Computed values

Q: What does r²SCAN give for Mn4SiO10 [P-421m]?
A: The largest atomic moment is 2.40 μB, the magnetisation is 0.00 T and the lead of parallel spins over the best other order is -55 meV per magnetic atom.

Task: estimate the r²SCAN+rVV10 result for V3AlBi [R3m].
Answer: largest atomic moment 2.00 μB, magnetisation 0.02 T and size of the spin polarisation at Fermi level 59 %

Task: estimate the r²SCAN result for YNbCo [P-62m].
Answer: largest atomic moment 0.92 μB, magnetisation 0.03 T and size of the spin polarisation at Fermi level 13 %

Task: estimate the r²SCAN+rVV10 result for AgMoPO₄F₂ [I4̄, #82].
Answer: largest atomic moment 0.50 μB, magnetisation 0.00 T and lead of parallel spins over the best other order -4 meV per magnetic atom

Q: What does r²SCAN give for Sc₂V₂O₇ (scandium vanadium oxide) [Fd3̄m, #227]?
A: The largest atomic moment is 0.80 μB, the magnetisation is 0.21 T and the lead of parallel spins over the best other order is 8 meV per magnetic atom.

Q: What does r²SCAN give for intermetallic FeAu₂ [I4/mmm, #139]?
A: The largest atomic moment is 3.27 μB, the magnetisation is 0.00 T, the size of the spin polarisation at Fermi level is 0.00 % and the lead of parallel spins over the best other order is -11 meV per magnetic atom.

Q: What does r²SCAN give for Sc4PtGa3 [Amm2] (remark: the magnetic order is undecided)?
A: The largest atomic moment is 0.10 μB, the magnetisation is 0.04 T, the size of the spin polarisation at Fermi level is 23 % and the lead of parallel spins over the best other order is 1 meV per magnetic atom.

Q: What does r²SCAN+U+rVV10 give for AgCrF₇ (silver chromium fluoride) [C2/m, #12] (remark: the magnetic order is undecided)?
A: The largest atomic moment is 0.87 μB and the magnetisation is 0.09 T.

Task: estimate the r²SCAN result for Sr₆Ge (strontium germanide) [P2₁/m, #11] (remark: the magnetic order is undecided).
Answer: largest atomic moment 0.09 μB, magnetisation 0.00 T and size of the spin polarisation at Fermi level 8 %

Task: estimate the r²SCAN result for V₃BO [Cmcm, #63].
Answer: largest atomic moment 1.52 μB, magnetisation 0.00 T, size of the spin polarisation at Fermi level 0.00 % and lead of parallel spins over the best other order -122 meV per magnetic atom

Q: What does r²SCAN give for Hf₄FeSi (hafnium iron silicide) [P4/mcc, #124]?
A: The largest atomic moment is 2.10 μB, the magnetisation is 0.09 T, the size of the spin polarisation at Fermi level is 10 % and the lead of parallel spins over the best other order is 33 meV per magnetic atom.

Task: estimate the r²SCAN+U+rVV10 result for Mn₂VO(PO₄)₂ [I4cm, #108].
Answer: largest atomic moment 4.04 μB, magnetisation 0.00 T and lead of parallel spins over the best other order -9 meV per magnetic atom

Task: estimate the r²SCAN result for Li₃MgNiZn₃P₄ [P4̄3m, #215] (remark: the magnetic order is undecided).
Answer: largest atomic moment 0.61 μB, magnetisation 0.00 T, size of the spin polarisation at Fermi level 0.00 % and lead of parallel spins over the best other order -4 meV per magnetic atom

Task: estimate the r²SCAN+rVV10 result for AlTiS₃ (aluminum titanium sulfide) [Fddd, #70].
Answer: largest atomic moment 0.67 μB, magnetisation 0.00 T, size of the spin polarisation at Fermi level 0.00 % and lead of parallel spins over the best other order -4 meV per magnetic atom

Q: What does r²SCAN give for EuNi₃N₃ (europium nickel nitride) [P4/nmm, #129] (remark: the magnetic order is undecided)?
A: The largest atomic moment is 6.48 μB, the magnetisation is 0.47 T, the size of the spin polarisation at Fermi level is 87 % and the lead of parallel spins over the best other order is -35 meV per magnetic atom.

Q: What does r²SCAN give for Cs2LiCu2Fe2TaSe8 [P2]?
A: The largest atomic moment is 3.48 μB, the magnetisation is 0.00 T and the lead of parallel spins over the best other order is -418 meV per magnetic atom.

Q: What does r²SCAN give for L12 MnNi3 [Pm-3m]?
A: The largest atomic moment is 3.54 μB, the magnetisation is 1.45 T and the size of the spin polarisation at Fermi level is 30 %.
Measurements on it find an ordered moment of 3.2 μB (for Mn, ordered alloy) and a saturation magnetisation of 1.13 T (aged for maximum atomic ordering, approximate value).

Q: What does r²SCAN+rVV10 give for MnInAlSe₄ (manganese indium aluminum selenide) [I4̄, #82]?
A: The largest atomic moment is 4.29 μB, the magnetisation is 0.00 T and the lead of parallel spins over the best other order is -7 meV per magnetic atom.

Task: estimate the r²SCAN+rVV10 result for BaIr(PO₄)₂ [C2/m, #12] (remark: the magnetic order is undecided).
Answer: largest atomic moment 0.42 μB, magnetisation 0.00 T and lead of parallel spins over the best other order -1 meV per magnetic atom

Q: What does GGA-PBEsol give for intermetallic YCo₂Cu₂Al [Cmmm, #65] (remark: the magnetic order is undecided)?
A: The largest atomic moment is 0.88 μB, the magnetisation is 0.00 T, the size of the spin polarisation at Fermi level is 0.00 % and the lead of parallel spins over the best other order is -2 meV per magnetic atom.

Q: What does r²SCAN give for Mn₃Ge (manganese germanide) [Pm3̄n, #223] (remark: the magnetic order is undecided)?
A: The largest atomic moment is 3.28 μB, the magnetisation is 0.00 T, the size of the spin polarisation at Fermi level is 0.00 % and the lead of parallel spins over the best other order is -87 meV per magnetic atom.
Measurements on Mn3Ge (D0_22, I4/mmm) find a saturation magnetisation of 0.09 T (298 K). Measurements on Mn3Ge (hexagonal, P63/mmc) find an ordered moment of 2 μB (for Mn, neutron diffraction).

Q: What does r²SCAN+rVV10 give for InCr2BS6 [P-1]?
A: The largest atomic moment is 2.72 μB, the magnetisation is 0.00 T and the lead of parallel spins over the best other order is -3 meV per magnetic atom.

Task: estimate the r²SCAN result for MnFeHfN₃ (manganese iron hafnium nitride) [R3m, #160].
Answer: largest atomic moment 3.18 μB, magnetisation 0.00 T and size of the spin polarisation at Fermi level 100 %

Task: estimate the r²SCAN result for V₂AuGe (vanadium gold germanide) [Pmmn, #59].
Answer: largest atomic moment 1.87 μB, magnetisation 0.00 T, size of the spin polarisation at Fermi level 0.00 % and lead of parallel spins over the best other order -117 meV per magnetic atom

Q: What does r²SCAN give for GeIr₂O₆ [P4̄2₁m, #113]?
A: The largest atomic moment is 0.32 μB, the magnetisation is 0.00 T, the size of the spin polarisation at Fermi level is 0.00 % and the lead of parallel spins over the best other order is -12 meV per magnetic atom.

Q: What does r²SCAN give for HfTc₃O₈ (hafnium technetium oxide) [Cm, #8]?
A: The largest atomic moment is 1.31 μB, the magnetisation is 0.00 T and the lead of parallel spins over the best other order is -174.2 meV per magnetic atom.

Task: estimate the r²SCAN result for intermetallic CoRhIr₂ [P4mm, #99].
Answer: largest atomic moment 2.05 μB, magnetisation 0.50 T, size of the spin polarisation at Fermi level 25 % and lead of parallel spins over the best other order 6.6 meV per magnetic atom

Task: estimate the r²SCAN+U+rVV10 result for AgMnSbO₄F₂ [P1̄, #2].
Answer: largest atomic moment 2.67 μB, magnetisation 0.00 T and lead of parallel spins over the best other order -1 meV per magnetic atom

Task: estimate the r²SCAN+rVV10 result for TiGeMoS₄ [P1̄, #2].
Answer: largest atomic moment 0.30 μB, magnetisation 0.00 T and lead of parallel spins over the best other order -10 meV per magnetic atom

Q: What does r²SCAN+rVV10 give for CoAl₂Se₄ (cobalt aluminum selenide) [P2₁/c, #14]?
A: The largest atomic moment is 2.28 μB, the magnetisation is 0.00 T and the lead of parallel spins over the best other order is -96 meV per magnetic atom.

Q: What does r²SCAN give for FeNi3Ge4 [Pm]?
A: The largest atomic moment is 1.75 μB, the magnetisation is 0.00 T, the size of the spin polarisation at Fermi level is 0.00 % and the lead of parallel spins over the best other order is -5 meV per magnetic atom.

Q: What does r²SCAN+U give for Cu₂VO₃ (copper vanadium oxide) [C2/m, #12] (remark: the magnetic order is undecided)?
A: The largest atomic moment is 1.51 μB, the magnetisation is 0.00 T, the size of the spin polarisation at Fermi level is 100 % and the lead of parallel spins over the best other order is -30 meV per magnetic atom.